DFT-PBEsol gives HfTaMo2O8 (C2/m) a net magnetic moment μ of 0.42 μB/atom.
hybrid DFT (HSE06) predicts that FeCo3Ge (Cmcm) (under an applied pressure of 6 GPa) has a net magnetic moment μ of 1.59 μB/atom.